Simulation summary

Formula; Symmetry; Case; Functional; Result
SnP2; Pa-3; -; SevenNet-0 (machine-learned potential); heat of formation -0.03 eV/atom
C₂N₂O₆S₂; C2/c; pressure: 6 GPa; r2SCAN+D3(BJ); average volume per atom 10.5 Å3/atom
Cr-Ru-Pt compound CrRu₂Pt₆; C2/m; in the CrRu₂Rh₆ lattice; r2SCAN; electronic density of states near the Fermi level (within about 0.2 eV) 1.057 states/eV per atom
Ba3ScO; Pm-3m; -; LDA; heat of formation -0.87 eV/atom
tungsten arsenide WAs₂; Cmc2₁; -; r2SCAN; average volume per atom 17.1 Å3/atom
Au₃C₆IrKN₆; P312; -; vdW-DF2; theoretical electronic band gap 0.00 eV
calcium scandium gold selenide CaScAuSe₃; P2₁/m; -; PET-OMAD-S (machine-learned potential); "shear modulus (VRH average) 21.58 GPa; VRH-averaged elastic modulus E 56.96 GPa; Poisson's ratio from the Hill-averaged bulk and shear moduli 0.320; polycrystalline longitudinal elastic wave velocity vl 3.520 km/s; polycrystalline transverse sound velocity 1.812 km/s; Debye temperature ΘD from the average sound velocity 216.1 K"
A15 SnV₃; Pm3̄n; uniaxial strain ∥ [111]: -2.4%; r2SCAN+SOC; "electronic density of states near the Fermi level (within about 0.2 eV) 1.365 states/eV per atom; strain energy per atom 1.272 meV/atom; uniaxial stress (+ tensile, − compressive) -1.228 GPa"